1. amorphous In-Ga-Zn-O (In:Ga:Zn = 4:1:1), In atom (bonded to 4 O at 2.02 to 2.09 Å), defect-free quenched configuration #4: LAK on r2SCAN geometries (remark: such values missed their lab check, which had only other elements; a learned potential made the glass) ¹¹⁵In C_Q -147 MHz